We ran HSE06 hybrid DFT on Zr₃RhCu₂Al₃ (#189) and found that its elastic tensor component C33 is 183.6 GPa, its elastic tensor component C44 is 99.20 GPa, its ν_H is 0.284, its polycrystalline longitudinal elastic wave velocity v_l is 5.951 km s⁻¹, its shear sound speed (polycrystalline) is 3.267 km s⁻¹ and its θ_D^el is 423.1 K.
When BaCu₂As₂ (#129) (fixed BaCu₂Sb₂ cell) is calculated with DFT (PBEsol), the lowest optical phonon frequency at Γ (imaginary shown as negative) is 20.02 cm^-1.
We ran HLE17 on Ca₅NbO₆ (#12) (ε_[100] = +1.2%, uniaxial) and found that its average DOS within approximately ±0.4 eV of the Fermi level is 0.550 states/eV per atom.
We ran HSE06+D3 on LaHBrI (R3m) (remark: without LO-TO splitting) and found that its ω_max(Γ) is 954 cm^-1.
When GaAl3As3Bi (Pmm2) is calculated with DFT (PBEsol), the bulk modulus B_0 is 63 GPa.
We ran HSE06 hybrid DFT on TaMoRu3Ag3 (P-6m2) (on the lattice of TaMoRu3Pt3) and found that its average DOS within approximately ±0.2 eV of the Fermi level is 0.587 states/eV per atom.
We ran PET-OMat-S (machine-learned potential) on RuCoNi₂Si₈ (#123) and found that its elastic tensor component C44 is 63.88 GPa, its ν_H is 0.362, its polycrystalline longitudinal elastic wave velocity v_l is 6.619 km s⁻¹, its shear sound speed (polycrystalline) is 3.081 km s⁻¹ and its θ_D^el is 432.2 K.
We ran r2SCAN+rVV10 on Ag₃In (#194) and found that its theoretical band gap E_g is 0.00 eV.
When Ba₂Ni₂In (#166) (P = 1 GPa) is calculated with DFT (PBEsol), the volume per atom is 30.5 A^3/atom.
When CaCdOTe (P63mc) is calculated with r2SCAN meta-GGA (remark: without LO-TO splitting), the ω_max(Γ) is 524 cm^-1.
We ran DFT-LDA on CaCu₂SiS₄ (#121) (remark: doubtful) and found that its electron band mass is 0.86 m_e.
When TaNbWMo (P4mm) is calculated with SevenNet-0 (machine-learned potential) (remark: without LO-TO splitting), the ω_max(Γ) is 199 cm^-1.
When MgYAu₄ (#216) is calculated with r2SCAN meta-GGA, the volume per atom is 19.9 A^3/atom.
We ran rev-vdW-DF2 on Al₄TiO₈ (#12) (remark: doubtful) and found that its electron band mass is 1.93 m_e.
We ran PET-OMat-S (machine-learned potential) on AuInSe₂ (#166) and found that its lowest optical phonon frequency at Γ (imaginary shown as negative) is 50.91 cm^-1.
When Hf3S4Se2 (P3m1) is calculated with rVV10, the orientationally averaged effective hole mass (harmonic average) is 0.314 m_e, the Hill shear modulus is 24.54 GPa, the polycrystalline Young's modulus (Hill) is 60.69 GPa, the elastic tensor component C11 is 129.3 GPa and the elastic tensor component C12 is 26.37 GPa.
We ran r2SCAN meta-GGA on AlBNP (#156) (-1.5% isotropic strain within the (0001) plane) and found that its unit-cell parameter a is 3.110 Å, its unit-cell edge length c is 5.327 Å, its mass density is 3.080 g/cc, its mean nearest-neighbour (NN) spacing is 1.761 Å, its shortest P–neighbor distance in the first coordination shell is 1.950 Å and its longest P–neighbour distance in the first coordination sphere is 1.950 Å.
When Pd₂Mg₃ (#164) is calculated with MACE-MPA-0 (machine-learned potential), the lowest optical phonon frequency at Γ (imaginary shown as negative) is 102.5 cm^-1.
We ran HISS on LiAg₂Si (#225) and found that its average DOS within approximately ±0.2 eV of the Fermi level is 0.203 states/eV per atom and its average electron speed at the Fermi level is 13.10 10⁵ m/s.
When AlSiCN (#156) (-2.4% strain along the [112̄0] axis, no transverse cell relaxation) is calculated with r2SCAN meta-GGA, the mean nearest-neighbour (NN) spacing is 1.833 Å, the shortest Al–neighbor distance in the first coordination shell is 1.879 Å and the longest Al–neighbour distance in the first coordination sphere is 1.990 Å.
We ran BLYP on CsKGaCl₅ (#44) and found that its highest Γ-point phonon frequency of the simulation cell is 315.5 cm^-1.
We ran r2SCAN meta-GGA on Cs₃KAu₂AsP (#6) (-2% isotropic strain within the (001) plane) (remark: doubtful) and found that its average high-frequency dielectric constant is 6.338 and its static refractive index n(0) averaged over directions is 2.518.
We ran DFT (PBEsol) on MgLaNi₂P₂ (#164) (-1% isotropic strain within the (112̄0) plane) and found that its volume per atom is 15.4 A^3/atom.
When Cs₂MgI₄ (#139) is calculated with vdW-DF-C09, the electron band mass is 0.44 m_e.